DFT results

Within r2SCAN+SOC, Rh3Sn in I4/mmm is found to have a density of states within about 0.2 eV of the Fermi energy of 1.266 states/eV per atom and an average Fermi velocity of 2.025 10⁵ m/s.
Within GGA-PBEsol, SrScZn2Ga2 in P-3m1 is found to have a density of states within about 0.2 eV of the Fermi energy of 0.423 states/eV per atom, a Hill-averaged shear modulus GH of 45.27 GPa, an E_Hill of 109.1 GPa, an elastic stiffness constant C11 of 156.8 GPa, an elastic stiffness constant C12 of 35.16 GPa and an elastic stiffness constant C13 of 25.95 GPa.